r2SCAN+rVV10 gives a (112̄0) slab of InNiRbCl₆ [P312, no. 149] (12.7 Å film) a largest atomic spin magnetic moment of 1.631 Bohr magnetons.
HISS gives CoAuNa₂O₄ [Amm2, no. 38] (remark: not the ground state) a largest atomic spin magnetic moment of 1.783 Bohr magnetons.